formula	case	theory	remark	lower limit of log10 of the uptake rate on Cu(111) over that on Si3N4 (250 °C)	lower limit of log10 of the uptake rate on Cu(111) over that on Si3N4 (350 °C)	upper limit of log10 of the uptake rate on Cu(111) over that on Si3N4 (250 °C)	upper limit of log10 of the uptake rate on Cu(111) over that on Si3N4 (350 °C)
bare Cu(111) versus amorphous Si3N4 with 4.3 NH2 and 4.3 NH per nm²	initial uptake of Si(NCO)4 with no inhibitor, precursor at 10 Pa	transition-state theory on rev-vdW-DF2//r2SCAN+rVV10 (no better than guessing on published processes)	this method missed its lab check on sticking probabilities; first steps on ideal surfaces, not a film's selectivity; one patch of a glass that a learned potential made; the limits are for a further step that takes 1 s or no time; the slab has a lower form; this approach missed its lab check on selectivity; uptake on Cu(111) may be too high	-9.2	-9.3	-6.9	-5.4